Calculated properties

When Sn on the In site in Hf5NbIn2 (C2/m) (1 in 8) is calculated with BEEF-vdW, the mean density of states in a window of roughly ±0.4 eV centred on EF is 0.915 states/eV per atom.
We ran MACE-MPA-0 (machine-learned potential) on IrNi2 (I4/mmm) and found that its shear modulus (VRH average) is 105.4 GPa, its Young's modulus E in the Hill approximation is 277.4 GPa, its second-order elastic constant C11 is 401.9 GPa, its second-order elastic constant C12 is 150.4 GPa, its second-order elastic constant C13 is 211.2 GPa and its second-order elastic constant C33 is 313.1 GPa.
When the (100) surface plane of CaWO4 (I4_1/amd) (11.0 Å film) is calculated with HSE, the computed minimum vertical band gap is 6.064 eV.
When Li2PdI6 (P-31m) is calculated with mBEEF (remark: doubtful), the conduction-band effective mass is 1.93 m0.
We ran r²SCAN on a neutral Cu vacancy in Zr5CuSb3 (P63/mcm) (36-atom cell) and found that its average outward displacement of the defect's nearest neighbors is -0.009 Å and its largest host-atom relaxation distance is 0.136 Å.
We ran r²SCAN+SOC on the (10-10) surface plane of YScPd (P-62m) (18.3 Å film) and found that its vacuum work function is 2.8 eV.
We ran MACE-MPA-0 (machine-learned potential) on As on the O site in double perovskite MgLa2GeO6 (1 in 18) and found that its energy of substitution is 7.0 eV.
When a sheet of In2Sb4Se4Te5 (Cm) (1 layer) is calculated with HSE06+D3(BJ) (remark: doubtful: it includes the strain energy of another functional's geometry), the formation energy is -0.1 eV/atom.
When Ga substituting for Ti in Ti3Sn (Pm-3m) (1 in 24) is calculated with PET-OMAD-S (machine-learned potential), the energy of substitution is -0.5 eV.
When a neutral vacant Mo site in HfTa2MoC4 (I-4m2) (32-atom cell) is calculated with r²SCAN, the average outward displacement of the defect's nearest neighbors is 0.069 Å and the largest host-atom relaxation distance is 0.084 Å.
When Sb on the Se site in ordered ZnS0.75Se0.25 (P6_3mc) (1 in 6) is calculated with GGA-PBEsol, the energy of substitution is 2.5 eV.
We ran r²SCAN on Mg4Rh2PtAu (R-3m) and found that its mean density of states in a window of roughly ±0.4 eV centred on EF is 0.244 states/eV per atom.
We ran r²SCAN+SOC on NbMo5Ir2 (P-4m2) and found that its mean density of states in a window of roughly ±0.4 eV centred on EF is 1.008 states/eV per atom.
We ran PET-OMat-S (machine-learned potential) on the (100) surface plane of PrCu9Cd2 (P4/mbm) (8.3 Å film) and found that its surface energy is 1.3 J/m^2.
We ran HSE on the (001) surface plane of YGe (I4_1/amd) (21.3 Å film) and found that its mean density of states in a window of roughly ±0.2 eV centred on EF is 0.563 states/eV per atom.
We ran r²SCAN+SOC on Pb on the In site (site 1 of 2) in ScIn4GaN6 (P3) (1 in 12) (remark: doubtful: it includes the strain energy of another functional's geometry) and found that its energy of substitution is 2.5 eV.
When TaMo4Se10 (P1) is calculated with PET-OMat-S (machine-learned potential) (remark: doubtful: it includes the strain energy of another functional's geometry), the formation energy is -0.7 eV/atom.
We ran OFR2 on Zr3Ta3NiGe2 (P-62m) (remark: doubtful: it includes the strain energy of another functional's geometry) and found that its formation energy referenced to the P-62m phases of Zr6NiGe2 and Ta6NiGe2 is 110.1 meV atom⁻¹.
We ran r²SCAN+SOC on the (10-10) surface plane of MoPt5 (P-62m) (4.1 Å film) and found that its vacuum work function is 5.5 eV.
We ran GGA-PBEsol on Sc on the Co site in B2 CoFe (Pm-3m) (3.7% Sc) and found that its mean density of states in a window of roughly ±0.4 eV centred on EF is 0.833 states/eV per atom, its spin polarization near EF is -61.86 %, its total magnetization of the cell is 117.4 Bohr magnetons and its highest spin moment of any atom is 2.780 Bohr magnetons.
We ran GGA-PBEsol on the (100) surface of Np2Rh2In (P4/mbm) (7.5 Å film) and found that its surface energy is 1.6 J/m^2.
We ran HSE06+D3(BJ) on a neutral Te-on-S antisite defect (site 1 of 7) in Nb2W2S7Te (P3m1) (36-atom cell) and found that its mean density of states in a window of roughly ±0.4 eV centred on EF is 0.376 states/eV per atom.
When the (100) surface plane of KFeAgF6 (C2) (11.8 Å film) is calculated with GGA-PBEsol (remark: doubtful: the cells may be in different spin or electronic states, so their differences needn't come from the stated change), the highest spin moment of any atom is 3.693 Bohr magnetons.
When Cl on the Se site (site 1 of 5) in Hf2Pt3Se5Te5 (Cm) (1 in 10) is calculated with r²SCAN+D3(BJ), the lattice constant a is 32.05 Å, the b is 3.835 Å, the c lattice constant is 6.345 Å, the average distance from the dopant site to its 3 nearest neighbors is 2.753 Å and the volumetric strain based on volume per atom is 0.066 %.